Computed values

[LAK ΔSCF on r2SCAN geometries] reduced-density amorphous InGaZnO4 (ρ = 5.53 g cm⁻³), O atom (neighbours Ga at 1.86 Å (which has 5 O), Zn at 2.08 Å (5 O), In at 2.25 Å (5 O); 3.36 Å from the defect) at an O vacancy holding one H (charge -1; as H on metal; the missing O was bonded to 3 In and 1 Ga; nearest metals Zn at 1.4 Å, In at 1.8 Å, In at 2.3 Å, Ga at 3.0 Å and Ga at 3.5 Å) (remark: not checked against measurements; a learned potential made the glass; metals trap two of the electrons, and in HSE06 such forms are almost never as stable as charge +1; includes a lasting rearrangement of the glass; without the cell's charged background, about 0.2 eV higher per unit of positive charge): O 1s chemical shift in binding energy, referenced to the average of all O sites in the defect-free film = -1.28 eV
[PBEsol ΔSCF on r2SCAN+rVV10 geometries] (101) surface of α-cristobalite SiO2 with a single-silanol density of 4.9 nm⁻², O atom (in C4H12NO3Si; bonded to C and O; accepting an H bond from O) of the adsorbed product of the step O-SiMe2(NMe2)* + O3 → O-SiMe(NMe2)(CH2-OOOH)* (earlier: SiMe2(NMe2)2 binds at O-H and loses NMe2 as HNMe2), adsorbate coverage of 0.61 per nm² (remark: not checked against measurements; the product may have lower forms): O 1s BE shift (reference: O attached to O in O3 vapor) = -2.47 eV